According to LAK on r²SCAN geometries, a Zn atom (with a share of the trapped electrons; neighbours O at 1.94, 1.98 and 2.09 Å; nearest metal In at 2.59 Å; 1.91 Å from the defect) at an O vacancy (charge 0; the missing O was bonded to 2 In, 1 Ga and 1 Zn; nearest metals In at 1.8 Å, Zn at 1.9 Å, In at 2.3 Å, Zn at 3.2 Å and Ga at 3.2 Å) in amorphous indium gallium zinc oxide with an atomic ratio of In:Ga:Zn = 1:3:2 (remark: such values missed their lab check; a learned potential made the glass; includes a lasting rearrangement of the glass) has a quadrupole coupling C_Q of ⁶⁷Zn of 19.2 MHz and a field-gradient asymmetry η of 0.30.

At the DFT (r2SCAN) level, an extra W atom in phosphosilicate glass with one P to eight Si (total cell charge +3, mean over cells of the lowest-energy site) (remark: the glass is a bond-switching model) shows a Bader charge of W of 2.23 e and a net spin moment of 2.3 μB.

According to HSE06 on r²SCAN geometries, bulk AlN (P63mc) in which carbon occupies 2.78% of the aluminum positions (impurity density 1.3×10²¹ cm⁻³) (neutral dopants repeated periodically, r2SCAN lattice constants of the undoped host, site symmetry m (Cs), SOC neglected) (remark: not checked against measurements; one dopant per cell can't show mixed charge states) has a number of free carriers per dopant in the host's bands of 0.00.

According to DFT (PBEsol), the (10-12) twin boundary in WC-type TaN with interstitial H (Γ = 1/0.69 atoms/nm²) (remark: not checked against measurements) has a Rice-Wang change in the work of separation per solute atom (negative if embrittling) (solute left where the cleavage finds it) of -0.57 eV.

At the RPBE level, TaAl3 in I4/mmm, tetragonal (D0₂₂, isotropic in-plane tension of (100), free to relax along the normal) shows a mean in-plane true stress (at 0.8% biaxial strain) of 2.03 GPa, a mean in-plane true stress (at 2% biaxial strain) of 4.79 GPa, a mean in-plane true stress (at 4% biaxial strain) of 8.63 GPa, a mean in-plane true stress (at 6% biaxial strain) of 11.5 GPa and a mean in-plane true stress (at 8% biaxial strain) of 13.4 GPa.

At the RPBE on r²SCAN geometries level, Ta diffusion via vacancies in OsAl in Pm-3m, cubic (starting from Ta_Os + V_Os, lowest-energy pair with Ta moved to the Al site) (remark: not checked against measurements; an upper bound; activation energies built on it missed their lab check) shows a migration barrier (in all three dimensions) of 3.36 eV and a top of the highest hop in which the guest moves (above the lowest guest-vacancy pair) of 2.23 eV.

At the r²SCAN+rVV10 level, a gain peak (mostly the wag of CH2 bonded to C and S) in the infrared difference spectrum (after less before, reacting groups only, field normal to the surface, 20 cm-1 line width) of the step EtSH → SEt* + H* (EtSH dissociates at a bond to H) on bare Co(0001) (0.8 nm² cell) (remark: not checked against measurements; the product may have lower forms) shows an infrared intensity gained (per cell, as that of one line of the same height) of 12 km/mol.

According to r²SCAN+rVV10, the etch step (*Ge)SiBr3 → *GeBr + SiBr2(g) (SiBr2 leaving) on H-terminated Ge(111) (one H per surface Ge atom) (lateral cell size: 1.25 nm²) (remark: the saddle may be that of another motion) has a zero-point correction to the activation barrier of -0.04 eV.

At the HSE06-D3(BJ)//r²SCAN+rVV10 with a CCSD(T) cluster correction level, the etch step (*Si)(*SiF)2SiF + HCl(g) → (*Si)(*SiF)SiClF + *SiHF (HCl breaking the Si-Si chain bond) on F-terminated Si(110) (one F per surface Si atom) (lateral cell size: 1.25 nm²) (remark: r2SCAN+rVV10 missed its lab check on barriers) shows an activation barrier (from the adsorbed state) of 2.26 eV, a transition-state energy (relative to the separated reactants) of 2.09 eV, a reverse barrier of 1.87 eV and an overall barrier (largest rise from any state to a later one) of 2.26 eV.

According to optB88-vdW//rev-vdW-DF2, Ru(Me-amd)2(CO)2 adsorbed on Ru(10-15) precovered with 5.9 Al per nm² (1.69 nm² cell, Me-amd: N,N'-dimethylacetamidinate) (remark: the same calculation in rev-vdW-DF2 missed its lab check on clean surfaces; an adsorbed state may be short-lived; the clean surface was searched harder than the layer; it binds differently on the clean surface) has a change in adsorption energy from the clean surface (positive if weaker) of 1.29 eV.

According to LAK with a full core hole on r²SCAN geometries, an O atom (neighbours Zn at 1.97 Å (which has 4 O), Zn at 2.02 Å (5 O), In at 2.13 Å (6 O), In at 2.17 Å (6 O)) in a-InZnO (In:Zn = 2:1) (quenched structure 5, no defects, broadening of 1 eV, energy axis shifted so the ZnO peak matches experiment) (remark: not checked against measurements; a learned potential made the glass) has a peak cross-section of the O K-edge absorption (1st of 3 peaks) of 0.98 Mb, a peak cross-section of the O K-edge absorption (2nd of 3 peaks) of 0.88 Mb and a peak cross-section of the O K-edge absorption (3rd of 3 peaks) of 0.47 Mb.

According to r²SCAN+rVV10 on rev-vdW-DF2 geometries, an ordered monolayer of the phosphonic acid C4H11O3P (R-PO(OH)2 → RPO3H* + H*, R = butyl, H* on a surface anion) on pristine (10-10) face of AlN (remark: not checked against measurements; a small difference, which magnifies errors; at one density or more, protons moved, so the layer isn't quite the equation's product; at one density or more, the molecules pull a cation off the surface, and may etch it) has a reaction energy per added molecule (on going from 3.24 to 4.32 per nm², negative if favourable) of -3.5 eV.

At the HSE06 (relaxed in HSE06) level, self-trapped holes (a peroxide at charge +2) in amorphous Ga-Zn oxide (Ga:Zn = 1:5) (within a few Å of an O site at EV, original Zn–O bond distances 1.90/1.98/1.98/2.01 Å) (remark: a learned potential made the glass; not checked against measurements, and a related check on crystals missed; one site in one model; includes a lasting rearrangement of the glass) shows a transition level below conduction band (+2/+1) of 1.39 eV, a transition level below conduction band (+1/0) of 2.04 eV, a transition level above valence band (+2/+1) of 1.16 eV and a transition level above valence band (+1/0) of 0.52 eV.

According to r²SCAN+rVV10//rev-vdW-DF2, the reaction SiHCl3* → SiCl3* + H* on Si-terminated NbSi2(10-12) precovered with 7.8 CH3 per nm² (1.53 nm² cell) (remark: the same calculation in rev-vdW-DF2 missed its lab check on clean surfaces' barriers; the surface itself rearranges; the layer rearranges into a higher form than its reference, and a lower one may exist; may include a further rebuilding of the surface; the saddle is mainly another motion than the bond's breaking) has an activation barrier from the adsorbed reactant of 1.25 eV and an energy of the transition state relative to the gas-phase reactant of 0.92 eV.

At the DFT (r2SCAN) level, B on the Si site paired with B on the C site (B_Si–B_C) in 4H-SiC (4H polytype, charge -1, Cs symmetry, atom: the defect's B nearest to Si, with 3 Si and 1 B as neighbours) shows a single-atom (Einstein) wavenumber (stiffest axis, with all other atoms held) of 779 cm-1, a single-atom (Einstein) wavenumber (middle axis, with all other atoms held) of 770 cm-1 and a single-atom (Einstein) wavenumber (softest axis, with all other atoms held) of 538 cm-1.

According to PBEsol ΔSCF on HSE06 geometries, an O atom (bonded to 1 Ga at 1.96 Å and 3 Zn at 1.98 to 2.15 Å; 2.4 Å from the defect's centre; 4.3 Å into the amorphous InGaZn4O7 from the interface) at an O vacancy (charge 0; 2.0 Å into the amorphous InGaZn4O7 from the interface) in a stack of amorphous HfO2 on amorphous InGaZn4O7 (remark: atoms' shifts narrowly missed their lab check; one small model of the interface; includes a wider rearrangement of the stack; atoms move off their sites) has a core-level O 1s binding-energy shift (relative to the same atom without the defect) of 0.21 eV, an initial-state part of the O 1s shift (relative to the same atom without the defect) of 0.40 eV and a final-state (screening) part of the O 1s shift (relative to the same atom without the defect) of -0.19 eV.

At the LAK on r²SCAN geometries level, an O atom (bonded to 3 Ga; 2.79 Å from the defect) at an O vacancy holding two H (charge 0; as two H on metals; the missing O was bonded to 3 Ga; nearest metals Ga at 1.9 Å, Ga at 2.1 Å, Ga at 2.6 Å, Ga at 3.0 Å and Ga at 3.4 Å) in amorphous Ga-Zn oxide (Ga:Zn = 5:1) (remark: such values missed their lab check; a learned potential made the glass) shows a quadrupole coupling C_Q of ¹⁷O of 4.39 MHz.

According to PBEsol on HSE06 geometries, La on the Hf site paired with La on the Hf site (La_Hf–La_Hf) in HfSiO4 in I41/amd, tetragonal (charge 0, spin 1, about C1 symmetry, nucleus: La with 8 O at 2.27 to 2.52 Å, part of the defect, 6.05 Å from the atom with the most spin) (remark: the defect's images may have set the spin's place) has a net spin on the atom (in its Voronoi cell) of 0.018 electrons.

At the detailed balance with unit sticking on r²SCAN+rVV10//rev-vdW-DF2 level, Al(CH3CH(CH2)CH3)2(acac) adsorbed on Al/Cu-terminated θ-CuAl2(101) (acac: acetylacetonate) (remark: the same calculation in rev-vdW-DF2 missed its lab check on binding energies) shows a log10 of the desorption rate constant in s⁻¹ (200 °C) of 6.8, a log10 of the desorption rate constant in s⁻¹ (300 °C) of 9.2 and a log10 of the desorption rate constant in s⁻¹ (400 °C) of 10.9.

According to HISS, interstitial H near the interface of ZrO2/SiO2 on Si(001) (0.7 Å into amorphous SiO2 from interface 2 = first SiO2/ZrO2 boundary, +1 state bonded to 1 O, -1 state bonded to 1 Si) (remark: one site in one model; includes a wider rearrangement of the stack; its depth differs with its charge; the same calculation in HSE06 missed its lab check) has a transition level above valence band of Si (+1/-1) of 0.61 eV.

At the DFT (PBEsol) level, HfB2 in P6/mmm, hexagonal (AlB2 prototype, [0001] tensile loading, all other stresses zero) shows a true tensile stress (at 30% tensile strain) of 60.0 GPa, a true tensile stress (at 32.5% tensile strain) of 60.4 GPa, a true tensile stress (at 35% tensile strain) of 60.1 GPa, a true tensile stress (at 37.5% tensile strain) of 59.4 GPa and a true tensile stress (at 40% tensile strain) of 58.4 GPa.

At the rev-vdW-DF2 level, the reaction Ti(CH3)2Cp2(g) + SiH4(g) → TiSi(s) + 16/7 CpH(g) + 2 H2(g) + 4/7 CH4(g) (remark: this method missed its lab check, putting depositions too far uphill) shows an electronic reaction energy of 0.50 eV, a reaction free energy with each gas at 1 bar (200 °C) of -1.43 eV, a reaction free energy with each gas at 1 bar (300 °C) of -1.79 eV and a reaction free energy with each gas at 1 bar (400 °C) of -2.16 eV.

According to ωB97M-V//r²SCAN+rVV10, the reaction ZrH* + F* + H2(g) → ZrH2* + HF(g) at the added Zr atom (originally bonded to 6 F) on β-ZrF4(100) with one ZrF4 adunit (in-plane supercell area: 1.54 nm2) (remark: not checked against measurements) has a reaction energy of the ligand's uptake of 1.75 eV.

At the DFT (r2SCAN) level, an O atom (bonded to 1 In and 3 Zn; 2.95 Å from the defect) at an O vacancy holding one H (charge +1; as H on metal; the missing O was bonded to 2 In and 1 Zn; nearest metals Zn at 1.8 Å, In at 2.0 Å, In at 2.3 Å, In at 3.2 Å and Zn at 3.5 Å) in a-InZnO (In:Zn = 1:2) (remark: such values missed their lab check; a learned potential made the glass) shows a quadrupole coupling C_Q of ¹⁷O of 2.75 MHz and a field-gradient asymmetry η of 0.83.

According to DFT (r2SCAN), an Li atom occupying an Ta site in amorphous Cu50Ta50 (site-averaged) (remark: this method missed its lab check; a learned potential made the glass; some hops end in hardly any well; only 1 site gave a value; sites were chosen for an easy hop of the host's atom) has an activation energy of the vacancy hop relative to Ta's own (barrier difference less binding) of -0.92 eV.

According to harmonic transition-state theory on r²SCAN+rVV10//rev-vdW-DF2, *CH2C(O)CHCHCHCH → *CH2C(O)CHCHCHC + *H over Pt(111) (remark: the same calculation in rev-vdW-DF2 missed its lab check on barriers) has a log10 of the forward rate constant in s⁻¹ (200 °C) of 7.7, a log10 of the forward rate constant in s⁻¹ (300 °C) of 8.7, a log10 of the forward rate constant in s⁻¹ (400 °C) of 9.5 and a log10 of the backward rate constant in s⁻¹ (300 °C, per site at unit coverages) of 6.3.

At the HSE06-D3//r²SCAN+rVV10 level, BF3 adsorbed on amorphous HfO2 with 6.7 F per nm² (molecular adsorbate, areal density 0.84 nm⁻²) (remark: not checked against measurements; one small patch, and a learned potential made the glass; the surface is metastable, as it has a lower form) shows an adsorption energy (negative if bound) of -1.53 eV.

According to DFT (r2SCAN), a Zn atom (bonded to 4 O; 2.94 Å from the defect) at an O vacancy (charge +2; the missing O was bonded to 2 In and 2 Zn; nearest metals Zn at 2.4 Å, In at 2.5 Å, Zn at 2.7 Å, In at 2.8 Å and Zn at 2.9 Å) in a-InZnO (In:Zn = 1:1) (remark: such values missed their lab check; a learned potential made the glass; the sign means little, as η is near 1) has a quadrupole coupling C_Q of ⁶⁷Zn of -22.0 MHz and a field-gradient asymmetry η of 0.96.

According to r²SCAN ΔSCF on r²SCAN+rVV10 geometries, a Cl atom (bonded to P; one of 3 alike) of intact adsorbed PCl3 on CoSi2(111) without adsorbates, its outer trilayer consisting of one Co plane between two Si planes (θ = 0.91 nm⁻²) (remark: its lab check passed, but had no case like this; at best metastable, as a reacted form is lower) has a core-level Cl 2p3/2 binding energy (from the Fermi level, calibrated to one measured line) of 199.01 eV.

According to LC-ωPBE-D3(BJ)/SMD//B3LYP-D4, the aqueous cleavage of the Si-C bond of Si(OH)2-CH2 in the ring Si(OH)2CH2(SiH2CH2)2 (a cluster model of SiC or SiCO) by HF2⁻ (3 further explicit waters, etchant at 1 mol/L, associative path) (remark: this method missed its lab check) has a Gibbs energy of the reactant complex relative to the separated reactants (25 °C) of 21.1 kJ/mol, a Gibbs energy of the first transition state relative to the separated reactants (Si-F forms, 25 °C) of 85.3 kJ/mol, a Gibbs energy of the intermediate relative to the separated reactants (adduct, 25 °C) of 61.7 kJ/mol, a Gibbs energy of the second transition state relative to the separated reactants (Si-C breaks and 3 H transfers, 25 °C) of 173.8 kJ/mol and a Gibbs energy of the product complex relative to the separated reactants (25 °C) of -63.5 kJ/mol.

According to r²SCAN on HSE06 geometries, Zn on the Ga site paired with Zn on the Ga site (Zn_Ga–Zn_Ga) in wurtzite GaN in P63mc, hexagonal (charge 0, spin 1, about Cs symmetry, nucleus: Ga with 4 N at 1.92 to 1.96 Å, 3.83 Å from the atom with the most spin) (remark: probably depends on the cell's size; the isotropic part lacks core polarization; in a test radical the isotropic part was over 25% off the all-electron value) has an isotropic ⁶⁹Ga hyperfine coupling a of -32.7 MHz and an axial ⁶⁹Ga hyperfine coupling b (A∥ = a + 2b) of 0.55 MHz.

At the DFT (r2SCAN) level, an In atom (bonded to 4 O; to 5 O without the defect; 3.29 Å from the defect) at interstitial H (charge -1; as H on metal; nearest metals Zn at 1.7 Å, In at 2.0 Å, Ga at 3.0 Å, In at 3.3 Å and Zn at 3.4 Å) in amorphous indium gallium zinc oxide with an atomic ratio of In:Ga:Zn = 3:2:1 (remark: not checked against measurements; a learned potential made the glass; usually not the lowest form at this charge; includes a lasting rearrangement of the glass; without the cell's charged background, about 0.2 eV higher per unit of positive charge; with the core hole its sign may differ) shows an initial-state In 1s binding-energy shift (relative to its element's mean in the defect-free film) of 0.26 eV and an initial-state In 1s binding-energy shift (relative to the same atom without the defect) of 0.04 eV.